{"compound": "Rb₄Hg₂O", "space_group": "C2/m", "system": "(0 1 0) face, 10.7 Å slab", "method": "r²SCAN", "γ_surf [J/m2]": 0.20}
{"compound": "CaSn₂Bi₂", "space_group": "R-3m", "system": "(10-11) face, 7.7 Å slab", "method": "r²SCAN", "γ_surf [J/m2]": 0.66}
{"compound": "Fe7Co2", "space_group": "P-3m1", "system": "(10-10) surface, 3.4 Å film", "method": "MEAM (force field)", "γ_surf [J/m2]": 2.47}
{"compound": "YCu₄As₂", "space_group": "P4₂/mnm", "system": "(1 0 0) face, 7.3 Å slab", "method": "PBEsol", "γ_surf [J/m2]": 1.22}
{"compound": "In₃Al₂P₃Sb₂", "space_group": "R3m", "system": "(11-20) face, 4.2 Å slab", "method": "AM05", "remark": "doubtful: it includes the strain energy of another functional's geometry", "γ_surf [J/m2]": 0.44}
{"compound": "PbCd4Te5", "space_group": "Imm2", "system": "(100) surface, 6.9 Å film", "method": "PBEsol", "γ_surf [J/m2]": 0.24}
{"compound": "Ti₂CAs", "space_group": "R-3m", "system": "(11-20) face, 4.8 Å slab", "method": "r2SCAN+SOC", "remark": "doubtful: it includes the strain energy of another functional's geometry", "γ_surf [J/m2]": 2.04}
{"compound": "Ag7Al3", "space_group": "P-1", "system": "(001) surface, 14.0 Å film", "method": "N12", "remark": "doubtful: it includes the strain energy of another functional's geometry", "γ_surf [J/m2]": 1.28}
{"compound": "SrPd₂In", "space_group": "R-3m", "system": "(11-20) face, 11.5 Å slab", "method": "r²SCAN", "γ_surf [J/m2]": 0.96}
{"compound": "LiZrPtGa", "space_group": "F-43m", "system": "(1 1 0) face, 6.7 Å slab", "method": "PBEsol", "γ_surf [J/m2]": 1.79}
{"compound": "PtTe₅", "space_group": "P2/m", "system": "(1 0 0) face, 10.2 Å slab", "method": "SevenNet-l3i5 (machine-learned potential)", "γ_surf [J/m2]": 0.07}
{"compound": "Au₄CuGa", "space_group": "Cmmm", "system": "(0 1 0) face, 21.7 Å slab", "method": "r2SCAN+D3(BJ)-ATM", "γ_surf [J/m2]": 1.04}
{"compound": "GaAl₂P₃", "space_group": "C222₁", "system": "(1 1 0) face, 15.5 Å slab", "method": "HISS", "remark": "doubtful: it includes the strain energy of another functional's geometry", "γ_surf [J/m2]": 1.81}
{"compound": "YIrGa", "space_group": "Pnma", "system": "(0 0 1) face, 3.8 Å slab", "method": "PBEsol", "γ_surf [J/m2]": 1.41}
{"compound": "Au6In3Sb2", "space_group": "P21/c", "system": "(001) surface, 4.9 Å film", "method": "rev-vdW-DF2", "remark": "doubtful: it includes the strain energy of another functional's geometry", "γ_surf [J/m2]": 0.59}
{"compound": "TaWGe₂Si₂", "space_group": "P4/mmm", "system": "(1 1 0) face, 4.6 Å slab", "method": "HSE06", "remark": "doubtful: it includes the strain energy of another functional's geometry", "γ_surf [J/m2]": 2.03}